Crystal & Symmetry & Case & Theory & Remark & Work function [eV] \\
\hline
Hf2CoNi3Si4 & Cm & (010) surface, 7.4 Å film & DFT-PBEsol & doubtful: the cells may differ in a second way, such as a distortion that only some of them made, so their differences needn't come from the stated change & 4.58 \\